Formula  Symmetry  Functional  Average LO phonon energy [meV]
LiAlGeSe4  #82  r²SCAN+rVV10  37